First-principles data

Task: estimate the r²SCAN result for Sr₈Au₂Zn in #12.
Answer: magnitude of the Zn quadrupole coupling constant 10.9 MHz and highest Zn NQR frequency 3.10 MHz

Task: estimate the r²SCAN with HSE06 band edges result for cobalt on the barium site in Ba₄B₂ON₄ in #64 (on the 8f position with (x, y, z) = (0, 0.19, 0.31)).
Answer: (2+/1+) level relative to the valence band maximum 0.40 eV

Task: estimate the r²SCAN with HSE06 band edges result for Mg on Ba's site in Ba2MgB6O12 in R-3 (in the growth that favours it most).
Answer: formation energy at the VBM for charge state +1 0.75 eV

Q: What does r²SCAN give for the a-Al₀.₇Sr₀.₃O₁.₃₅/4H-SiC interface (remark: a learned potential made the glass)?
A: The insulator mass density ρ is 3.333 g/cm3 and the electronic contribution to the insulator's dielectric constant is 2.696.

Task: estimate the r²SCAN+rVV10 result for Rb₂HgCdBr₆ in #12.
Answer: magnitude of the Hg quadrupole coupling constant 203 MHz and highest Hg NQR frequency 105 MHz

Q: What does r²SCAN with spin–orbit coupling give for Fe₂Ni₅Cu in #139?
A: The anisotropy constant K is -0.16 MJ/m³ and the magnetic anisotropy ΔE is -0.013 meV per magnetic atom.

Task: estimate the r²SCAN result for Pt₂ZnSi₂ in #12.
Answer: V_zz(Pt) 16.0 ×10²¹ V/m² and (V_xx − V_yy)/V_zz at the Pt site 0.80

Q: What does HSE06 with spin–orbit coupling give for ZnGeAsP in #160?
A: The thermopower of the undoped material at room temperature assuming DOS-proportional scattering is -119 μV/K, the thermopower of the undoped material at 600 K assuming DOS-proportional scattering is -93 μV/K and the thermopower of the undoped material at 900 K assuming DOS-proportional scattering is -74 μV/K.

Q: What does GW (G0W0@r²SCAN) give for Zr₂NiRuSb₂ in #122?
A: The calculated direct gap E_g^dir is 1.05 eV, the bandgap calculated with spin–orbit coupling (SOC) is 0.79 eV and the calculated direct gap E_g,dir with spin-orbit coupling included is 1.04 eV.

Q: What does r²SCAN+rVV10 with HSE06 band edges give for a vacant barium site in hexagonal antiperovskite Ba₃SbN (defect formation energy minimized over growth conditions)?
A: The formation energy at the VBM for charge state +2 is 1.29 eV.

Task: estimate the r²SCAN+rVV10 with HSE06 band edges result for ZrO₂(101) (P4₂/nmc) on top of Bi₂GeTe₄(0001) (R-3m) (remark: this method missed its lab check).
Answer: conduction-band offset (ZrO₂ minus Bi₂GeTe₄) 2.76 eV

Q: What does r²SCAN give for ordered MgSe₀.₅S₀.₅ in #115?
A: The n_o is 2.003 and the refractive index for light polarized along the c axis is 2.004.